DFT results

| Formula | Case | Functional | Remark | log10 of the uptake rate ratio of W(110) to Si3N4 at 150 °C |
|---|---|---|---|---|
| bare W(110) surface versus an amorphous Si3N4 surface with 4.3 NH2 per nm² and 4.3 NH per nm² | initial uptake of HfI4 after the inhibitor trimethoxy(propyl)silane (100 Pa; a layer with a one-molecule gap in each cell wherever it stays), precursor gas at 10 Pa | transition-state theory on rev-vdW-DF2//r2SCAN+rVV10 (no better than guessing on published processes) | this method missed its lab check on sticking probabilities; first steps on ideal surfaces, not a film's selectivity; one patch of a glass that a learned potential made; the slab has a lower form; this approach missed its lab check on selectivity | 0.0 |